Computed values

the gas-phase reaction Sb(NEt2)3 → Sb(NHEt)(NEt2)2 + C2H4 was studied in transition-state theory on r2SCAN-D4//PBE0-D3(BJ) (remark: not checked against measurements), where its log10 of the high-pressure-limit unimolecular rate constant k∞ in s⁻¹ at 200 °C equals -14.2, its log10 of the high-pressure-limit unimolecular rate constant k∞ in s⁻¹ at 300 °C equals -9.4 and its log10 of the high-pressure-limit unimolecular rate constant k∞ in s⁻¹ at 400 °C equals -6.0. solid Ir(C15H23Si2)(cod) (C15H23Si2 has SMILES C[Si](C)(C)c1cc([Si](C)(C)C)[c-]2ccccc12) (molecular crystal, P21/c symmetry, primitive-cell Z = 4, hypothetical structure with the Co analogue as template) was studied in PBE0-D4//rev-vdW-DF2 (remark: the same calculation in rev-vdW-DF2 missed its lab check on differences between like compounds), where its static sublimation energy without vibrational contributions equals 121.1 kJ mol⁻¹, its sublimation enthalpy at 298 K from the static energy with a −2RT correction equals 116.1 kJ mol⁻¹ and its D4 London dispersion contribution to the sublimation energy (no vibrations) equals 150.0 kJ mol⁻¹. the electron-impact fragmentation of GeFBr₂ gas into the cation GeBr₂⁺ and the atomic anion F⁻ was studied in ωB97M-V//ωB97X-D3(BJ) (remark: not checked against measurements), where its thermochemical reaction threshold ΔE(0 K) equals 9.53 eV. The reaction Si-CH3 + H2O → Si-OH + CH4 of one molecule with one Si-CH3 bond in amorphous organosilicate dielectric (SiCOH) averaging 0.67 methyl groups per silicon atom (simulated as Si₂₇C₁₈O₄₅H₅₄) (one bond selected for low ETS, r = 1.83 Å, θ(Si–C–X) = 111°/111°/111°, nearest neighbors of attacked Si: 3 O and 1 C, of leaving C: 3 H and 1 Si) was studied in PBE0-D3(BJ) on r2SCAN+rVV10 geometries (remark: the glass is a bond-switching model), where its computed electronic gap of the cell at k = 0 before the gas molecule enters equals 7.88 eV, its computed Eg(Γ) of the cell in the reactant complex equals 7.54 eV, its computed electronic gap of the cell at k = 0 in the transition state (TS) equals 6.78 eV and its computed HOMO–LUMO gap of the product cell at Γ equals 7.94 eV. Within GGA-PBEsol, La,Ce-codoped polar orthorhombic (Pca2_1) ZrO₂ with La on 12.5% and Ce on 6.25% of the cation sites and compensating vacancies on 3.12% of the O sites (zero stress, one Zr₂₆La₄Ce₂O₆₂ special quasirandom structure (SQS)) (remark: the polar phase is strongly distorted) is found to have a direction-averaged clamped-strain static permittivity of 31.6, a low-frequency dielectric constant along [100], the long axis, at constant strain of 26.8, a static dielectric constant along b at fixed strain of 31.4 and a static dielectric constant parallel to the polarization axis c at constant strain of 36.6. one He atom on free-standing pristine monolayer 1T-HfS2 was studied in HSE06-D3(BJ) on r2SCAN+rVV10 geometries (remark: r2SCAN+rVV10 missed its lab check on the few such cases measured), where its physical adsorption energy (negative = energetically favorable) equals -0.022 eV. the reaction Al(iPr-amd)* → Al* + iPr-amd* on Al/Co-terminated CoAl(110) (iPr-amd: N,N'-diisopropylacetamidinate) was studied in rev-vdW-DF2 (remark: this method puts whole depositions too far uphill), where its reaction energy with each species adsorbed separately equals 0.89 eV. Within RPBE//rev-vdW-DF2, the C2 adsorbate on a Ni/Si-terminated NiSi(010) slab (bulk axes b < a < c) (remark: the same calculation in rev-vdW-DF2 missed its lab check; the surface itself rearranges) is found to have a formation energy referenced to gas-phase CH₄ and H₂ of 4.22 eV. Substitutional Zr in W (tungsten) was studied in GGA-PBEsol (remark: this method missed its lab check), where its change in defect formation energy at -1.5% volumetric strain under hydrostatic deformation equals 115 meV, its change in defect formation energy at +1.5% volumetric strain under hydrostatic deformation equals -118 meV, its formation energy relative to the unstrained crystal at -2% biaxial strain in the (110) plane equals 172 meV, its formation energy relative to the unstrained crystal at +2% biaxial strain in the (110) plane equals -194 meV, its change in defect formation energy at -1% strain under uniaxial stress along [100] equals 34 meV and its change in defect formation energy at +1% strain under uniaxial stress along [100] equals -35 meV. Within r2SCAN+rVV10, the reaction Si-C + HF → Si-F + H-C of one molecule with one Si-C bond in amorphous SiBCN (hydrogen content 8 at.%, cell composition Si₂₈B₂₄N₅₄C₈H₁₀) (at one 1.98 Å bond picked for a low transition state, with the attacked Si bonded to 3 N and 1 C, and the leaving C to 1 B and 3 Si at angles of 97°, 102° and 136° to the bond, before the molecule comes) (remark: the glass is a bond-switching model) is found to have a q_Bader(attacked Si) of 2.97 e and a partial charge (Bader) on the leaving C of -2.68 e. the gas-phase dissociative ionization e⁻ + Se(SMe)2 → Se(SMe)⁺ + SMe + 2 e⁻ was studied in ωB97M-V//ωB97X-D3(BJ) (remark: not checked against measurements), where its thermochemical reaction threshold ΔE(0 K) equals 10.60 eV. Within B3LYP-D4/C-PCM with no outer waters, [Au(C₂O₄)(H₂O)]− in water (linear, singlet, ligand bound by 1 carboxyl O; ligand, in any protonation state: oxalate) is found to have a highest harmonic vibrational frequency of 3778 cm^-1. the ligand-dissociation step Ru(cyclo[CCHCHCHCHCH])* ⟶ Ru* + cyclo[CCHCHCHCHCH]* at the Ru(101̄5) surface was studied in r2SCAN+rVV10//rev-vdW-DF2 (remark: this method puts whole depositions too far uphill), where its reaction energy with each species adsorbed separately equals -0.12 eV. the Σ41 (443)[1-10] symmetric tilt grain boundary in fcc Al was studied in r²SCAN, where its r_void,max (void center to nearest nucleus) equals 2.31 Å. Within r2SCAN+rVV10, the reaction O-[C4H12NSi]* + Hf(NMe2)4 → O-Hf(NMe2)3* + [C4H12NSi]NMe2 (Hf(NMe2)4 = tetrakis(dimethylamido)hafnium) at a full inhibitor layer of bis(dimethylamino)dimethylsilane (bound by SiMe2(NMe2)2 + H* → SiC4H12N* + C2H7N; 1.4 per nm²), less one molecule per cell, on OH-covered Cu₂O(100) (5.6 bridging OH per nm²), a model for native Cu oxide (1.43 nm² periodic slab model) (remark: not checked against measurements) is found to have a transition-state energy relative to the separated reactants of 0.24 eV, an energy barrier with respect to the adsorbed state of 1.80 eV, a reaction energy to the adsorbed products, relative to the separated reactants of -0.26 eV and a ΔE_rxn (separated reactants → separated products) of -0.53 eV. An F atom (bonded to H, and to Hf of the surface; donating an H bond to O) of intact adsorbed HF on hydroxylated monoclinic HfO2(-111), with 2.3 terminal OH and 2.3 bridging OH per nm² (coverage 0.76 per nm²) was studied in r2SCAN on r2SCAN+rVV10 geometries (remark: at best metastable, as a reacted form is lower), where its net Bader charge of the fluorine atom in the ground state equals -0.79 e, its F Bader charge (core-hole state, incl. hole charge) equals -0.02 e and its adsorbate's uptake of Bader electrons in response to core ionisation (overstates the charge transfer) equals 0.22. the gas-phase reaction Hf(OMe)3(OEt) → HfH(OMe)3 + MeCHO was studied in transition-state theory on ωB97M(2)//ωB97M-V (remark: not checked against measurements; the saddle lies below the separated products), where its log10 of the high-pressure-limit unimolecular rate constant k∞ in s⁻¹ at 200 °C equals -9.4, its log10 of the high-pressure-limit unimolecular rate constant k∞ in s⁻¹ at 300 °C equals -5.4 and its log10 of the high-pressure-limit unimolecular rate constant k∞ in s⁻¹ at 400 °C equals -2.5. Ni substituting for Al at the coincidence interface of NiAl(110) with two sheets of graphene (one antisite defect per 1.04 nm², 9:20 surface-cell match, 30° rotation, graphene strains of 0.8% and -1.2%) was studied in r2SCAN+rVV10 (remark: not checked against measurements; an idealized interface, with no sites tried inside the graphene), where its solute segregation energy to the energetically preferred site from a substitutional site in bulk NiAl (negative if bound) equals 0.06 eV. one N atom replacing one O atom in amorphous In-Zn oxide (In:Zn atomic ratio 5:1) (3-fold O site, pre-defect bonds to In of 2.04/2.11/2.15 Å) was studied in HISS (remark: a learned potential made the glass; not checked against measurements, and a related check on crystals missed; a single hole may be bound too weakly; one site in one model), where its effective Hubbard correlation energy U of the defect equals 1.07 eV. Within HSE06 on r2SCAN geometries, an O atom (bonded to 1 In and 2 Ga; 3.47 Å from the defect) at interstitial H (charge +1; as a hydroxyl; nearest metals Ga at 2.5 Å, Ga at 2.6 Å, In at 2.7 Å, In at 3.0 Å and In at 3.0 Å) in indium gallium oxide (amorphous, 1 In per 1 Ga) (remark: such values missed their lab check; a learned potential made the glass) is found to have a C_Q(¹⁷O) of 6.70 MHz. Within r²SCAN, a Ga atom (bonded to 4 O; to 5 O without the defect; 2.05 Å from the defect) at an O vacancy (charge +2; the missing O was bonded to 1 In, 1 Ga and 2 Zn; nearest metals Zn at 2.0 Å, Ga at 2.1 Å, In at 2.3 Å, Zn at 2.8 Å and Zn at 3.0 Å) in amorphous oxide with a metal composition of In:Ga:Zn = 5:1:6 (remark: such values missed their lab check; a learned potential made the glass) is found to have a NQCC C_Q for Ga-71 of 27.0 MHz and a ηQ of 0.48. Within ωB97X-D3(BJ), gaseous LaH (name: lanthanum monohydride) is found to have a La–H interatomic distance of 2.074 Å. the gas-phase oxidative addition Rh(EtCp) + SiH2Cl2 → Rh(SiH2Cl)(EtCp)Cl was studied in r2SCAN-D4//ωB97X-D3(BJ) (remark: the same calculation in ωB97M-V missed its lab check on transition metals' reaction enthalpies), where its molar reaction enthalpy ΔrH at T = 298 K equals -220.7 kJ mol⁻¹. h-BN-like GaN with 8.33% Gd substitution on the cation sublattice, layers constrained to be planar (εxx = εyy = 0% referred to the wurtzite phase's (0001) plane, one SQS realization, Ga₄₄Gd₄N₄₈) was studied in r2SCAN+rVV10 (remark: not checked against measurements), where its a lattice parameter equals 3.235 Å and its lattice parameter c equals 5.153 Å.